First-principles data

crystal, system, method, remark, ν̃_harm [cm^-1]
OH-terminated α-cristobalite SiO₂(101) with 4.9 single Si-OH groups per nm², "gain peak (mostly the antisymmetric N-C stretch of CH3 bonded to N) in the infrared difference spectrum (after less before, reacting groups only, field normal to the surface, 20 cm-1 line width) of the step Zn-O-H* + Hf(NMe2)4 → Zn-O-Hf(NMe2)3* + HNMe2 (earlier: ZnMe2 binds at O-H and loses Me as CH4, then H2O replaces the grafted group's Me with OH, releasing CH4), 1.6 nm² cell", r2SCAN+rVV10, such values missed their lab check in r2SCAN+rVV10; the product may have lower forms, 1178